Calculations on AuAlTe2 (space group #122) with SCAN (remark: doubtful: it includes the strain energy of another functional's geometry) yield a formation energy of -0.36 eV per atom. Calculations on a ZrPd4Al3(10-10) slab (space group #166) (5.0 Å slab) with PBEsol yield a density of states within about 0.2 eV of the Fermi level of 0.443 states/eV per atom.